Calculated properties

| formula | space group | system | theory | result |
|---|---|---|---|---|
| Ta2Si | I4/mcm | Mo substituting for Ta, 1 in 16 | r2SCAN+D3(BJ) | N(E) within ~0.4 eV of E_F 0.560 states/eV per atom |
| LiCu3 | R-3m | - | HSE06 | computed bandgap energy 0.00 eV |
| Al₅PSb₄ | #82 | (1 0 0) facet, 9.5 Å film | PBEsol | surface energy σ 0.94 J m⁻² |
| HfZr2Pt2Se10 | C2/m | - | HSE06+D3 | mass density 6.964 g/cc; average nearest-neighbour interatomic distance 2.577 Å; a 14.21 Å; unit cell dimension b 3.726 Å; c lattice constant 13.87 Å; angle β between the conventional lattice vectors a and c 89.98 degrees |
| Sr-Al compound SrAl | - | (112̄0)-oriented slab, about 9 Å thick, with Sn for the outermost Al | HSE06 | computed bandgap energy 0.00 eV |
| Ga₅Al₃Sb₈ (gallium aluminum antimonide) | #35 | Si_{Sb} defect (next to 3 Al and 1 Ga), 1 in 16 | r2SCAN | computed width of the largest electronic gap close to E_F 0.710 eV; computed energy gap between occupied and unoccupied states 0.000 eV |
| CaGeSeO6 | P312 | (11-20) surface, 7.3 Å film | HSE06 | average nearest-neighbour interatomic distance 1.790 Å; film thickness t from the outermost nuclear positions 6.801 Å; shortest interatomic distance d_min 1.622 Å |
| Hf2MnRh | Fm-3m | (110) surface, 4.5 Å film | PBEsol+DMFT | computed bandgap energy 0.00 eV |